First-principles data

formula  theory  W-H distance (new bond in the first product) [Å]  W-H Mayer bond order (new bond in the first product)  Hirshfeld charge on the W in the first product [e]  Al-Cl distance (new bond in the second product) [Å]  Al-Cl Mayer bond order (new bond in the second product)  Hirshfeld charge on the Al in the second product [e]
gas-phase formation of WH2Cl4 and AlH2Cl from WHCl5 and AlH3 via ligand exchange  ωB97X-D3(BJ)  1.66  0.90  0.48  2.10  1.18  0.52